Task: estimate the RPBE result for fluorite-type AuIn2 ((111) biaxial strain, ε = +1%) (remark: doubtful).
Answer: E_strain 1.391 meV per atom

Task: estimate the MS2 result for GaBP2 [#156] (+3% equibiaxial strain in (0001), other strain components zero).
Answer: E_strain 22.33 meV per atom and average in-plane normal stress (+ tensile, − compressive) 7.191 GPa

Task: estimate the PBEsol result for cubic boron monoarsenide (uniaxial strain ε = -2.25% along [110]).
Answer: E_strain 6.931 meV per atom and stress along the uniaxial loading direction (positive for tension) -7.313 GPa

Q: What does PW91 give for InGaP2 [#156] (uniaxial strain ε = +3.6% along [0001])?
A: The E_strain is 12.01 meV per atom and the stress along the uniaxial loading direction (positive for tension) is 4.570 GPa.

Q: What does MACE-MPA-0 (machine-learned potential) give for AlB2-type YB2 [P6/mmm] (-1% uniaxial strain along [11-20])?
A: The E_strain is 1.311 meV per atom and the stress along the uniaxial loading direction (positive for tension) is -3.531 GPa.

Q: What does EAM (force field) give for Pt [Fm-3m] (+1.2% biaxial strain in the (001) plane)?
A: The E_strain is 2.990 meV per atom and the average in-plane normal stress (+ tensile, − compressive) is 2.591 GPa.

Task: estimate the PET-OMat-S (machine-learned potential) result for Mg2Si [Fm-3m] (+3% uniaxial strain along [001]).
Answer: E_strain 6.642 meV per atom and stress along the uniaxial loading direction (positive for tension) 3.120 GPa

Task: estimate the PET-OMat-S+D3(BJ) (machine-learned potential) result for half-Heusler ScNiSb [F-43m] (-2.4% uniaxial strain along [001]).
Answer: E_strain 6.627 meV per atom and stress along the uniaxial loading direction (positive for tension) -4.971 GPa

Q: What does GFN1-xTB (tight binding) give for boron nitride [#216] ((001) biaxial strain, ε = +3%)?
A: The E_strain is 26.38 meV per atom and the average in-plane normal stress (+ tensile, − compressive) is 22.93 GPa.

Task: estimate the LDA result for antiperovskite Sr3NSb [Pm-3m] (+0.8% biaxial strain in the (111) plane).
Answer: E_strain 1.277 meV per atom and average in-plane normal stress (+ tensile, − compressive) 0.962 GPa

Q: What does PET-OMAD-S (machine-learned potential) give for B1 strontium monoselenide (uniaxial strain ε = -0.75% along [001])?
A: The E_strain is 0.531 meV per atom and the stress along the uniaxial loading direction (positive for tension) is -0.769 GPa.

Task: estimate the PET-OMAD-S (machine-learned potential) result for ZnTe [F-43m] (-0.5% biaxial strain in the (001) plane).
Answer: E_strain 0.289 meV per atom and average in-plane normal stress (+ tensile, − compressive) -0.328 GPa

Q: What does EAM (force field) give for α-elemental magnesium (+1.5% equibiaxial strain in (0001), other strain components zero)?
A: The E_strain is 2.585 meV per atom and the average in-plane normal stress (+ tensile, − compressive) is 1.144 GPa.

Task: estimate the r2SCAN result for trilithium antimonide [#225] ([111] axis strained by +1%, remaining dimensions unchanged).
Answer: E_strain 0.421 meV per atom and stress along the uniaxial loading direction (positive for tension) 0.998 GPa

Q: What does r2SCAN+D4 give for wurtzite aluminium nitride ((0001) biaxial strain, ε = +2.4%)?
A: The E_strain is 17.07 meV per atom and the average in-plane normal stress (+ tensile, − compressive) is 10.83 GPa.

Task: estimate the PET-OMAD-S (machine-learned potential) result for rock-salt titanium(III) nitride ([111] axis strained by +2.4%, remaining dimensions unchanged).
Answer: E_strain 7.578 meV per atom and stress along the uniaxial loading direction (positive for tension) 10.49 GPa

Task: estimate the MACE-MPA-0 (machine-learned potential) result for D022 vanadium trialuminide [#139] (uniaxial strain ε = -1.6% along [110]).
Answer: E_strain 3.327 meV per atom and stress along the uniaxial loading direction (positive for tension) -4.805 GPa

Q: What does PET-OMAD-S (machine-learned potential) give for lithium metaborate [#122] ((001) biaxial strain, ε = -0.75%)?
A: The E_strain is 0.581 meV per atom and the average in-plane normal stress (+ tensile, − compressive) is -1.726 GPa.

Task: estimate the r2SCAN result for galena (PbS) [Fm-3m] (+3% biaxial strain in the (001) plane).
Answer: E_strain 19.89 meV per atom and average in-plane normal stress (+ tensile, − compressive) 3.727 GPa

Q: What does MACE-MPA-0 (machine-learned potential) give for rock-salt LaP [Fm-3m] (+0.75% uniaxial strain along [001])?
A: The E_strain is 0.667 meV per atom and the stress along the uniaxial loading direction (positive for tension) is 1.016 GPa.

Q: What does GFN1-xTB (tight binding) give for wurtzite indium mononitride [#186] ((0001) biaxial strain, ε = +3%)?
A: The E_strain is 12.46 meV per atom and the average in-plane normal stress (+ tensile, − compressive) is 3.699 GPa.

Q: What does PBEsol+D3 give for GaAlP2 [P3m1] (-1% biaxial strain in the (0001) plane)?
A: The E_strain is 2.456 meV per atom and the average in-plane normal stress (+ tensile, − compressive) is -2.005 GPa.

Q: What does r2SCAN give for Zr2N2S [#164] (+3% equibiaxial strain in (0001), other strain components zero)?
A: The E_strain is 31.42 meV per atom and the average in-plane normal stress (+ tensile, − compressive) is 10.83 GPa.

Task: estimate the PET-MAD-S 1.6 (machine-learned potential) result for fcc palladium (+2.25% equibiaxial strain in (001), other strain components zero).
Answer: E_strain 15.43 meV per atom and average in-plane normal stress (+ tensile, − compressive) 6.953 GPa